Simulation summary

[r2SCAN] YPdGa2 (space group Cmmm): computed electronic band gap = 0.00 eV
[SCAN] Zn3Cd2S4Se (space group R3m), (0001) biaxial strain, ε = -2.4%: computed electronic band gap = 1.10 eV